| crystal | system | theory | remark | result |
|---|---|---|---|---|
| Ge(110), with one H on each top Ge atom | etch step (*Ge)(*GeH)GeF2 + HCl(g) → (*GeH)GeClF2 + *GeH (HCl breaking the Ge-Ge back bond; once the site has reacted with 1 HF), 1.36 nm² cell | transition-state theory on RPBE//r2SCAN+rVV10 | r2SCAN+rVV10 missed its lab check on barriers | log10(r/s⁻¹) for barrier crossing per vacant site from the gas at 1 Torr and 25 °C -26.8; log10(r/s⁻¹) for barrier crossing per vacant site from the gas at 1 Torr and 250 °C -14.0; log10(r/s⁻¹) for barrier crossing per vacant site from the gas at 1 Torr and 600 °C -7.1 |
| low-cristobalite SiO2(101) carrying 4.9 single (Q³) SiOH groups per 100 Å² | reaction O-H* + SnCl4 → O-SnCl3* + HCl (first ligand exchange), slab area 1.63 nm² per cell | transition-state theory on rev-vdW-DF2//r2SCAN+rVV10 | r2SCAN+rVV10 missed its lab check on barriers; the products lie above the transition state | log10(r/s⁻¹) per free site from the gas at 1 Torr and 100 °C -4.1; log10(r/s⁻¹) per free site from the gas at 1 Torr and 200 °C -3.2; log10(r/s⁻¹) per free site from the gas at 1 Torr and 300 °C -2.6; log10(r/s⁻¹) per free site from the gas at 1 Torr and 400 °C -2.1; log10 k for the surface reaction of the adsorbed reactant (k in s⁻¹, 100 °C) 1.2; log10 k for the surface reaction of the adsorbed reactant (k in s⁻¹, 200 °C) 3.5 |